Computed values

GeIn₁₆S₁₆Te₇ (space group No. 35) by HSEsol => volume 31 Å³/atom
sodium iridium oxide Na₂Ir₂O₇ (space group No. 109) by r²SCAN => volume 12 Å³/atom
chromium ruthenium germanide Cr₃Ru₂Ge₂ (space group No. 123) by r²SCAN => volume 14 Å³/atom
intermetallic RaTi₃Bi₅ (space group No. 191) by r²SCAN+rVV10 => volume 29 Å³/atom
Th6PtCd2 (space group P-62m) by r²SCAN => volume 29 Å³/atom
L12 GeNi₃ (space group No. 221) by r²SCAN => volume 11 Å³/atom
SrPd2As2 (space group I4/mmm) by r²SCAN => volume 20 Å³/atom
thulium silver telluride Tm₆AgTe₂ (space group No. 189) by r²SCAN => volume 26 Å³/atom
H₃IK₅Sb (space group No. 99) by r²SCAN+rVV10 => volume 30 Å³/atom
CuPS (space group No. 60) by r²SCAN => volume 17 Å³/atom
rubidium magnesium telluride Rb₂Mg₁₇Te₁₈ (space group No. 35) by r²SCAN+rVV10 => volume 34 Å³/atom
BaMn₂O₁₂Sr₃Ti₂ (space group No. 47) by r²SCAN => volume 12 Å³/atom
intermetallic Cs₂ZnInBi₂ (space group No. 156) by r²SCAN+rVV10 => volume 41 Å³/atom
MoTeSe (space group P31c) by rev-vdW-DF2 => volume 24 Å³/atom
magnesium cadmium oxide Mg₃CdO₄ (space group No. 221) by r²SCAN => volume 11 Å³/atom
scandium vanadium carbide Sc₂V₃C₄ (space group No. 87) by r²SCAN => volume 11 Å³/atom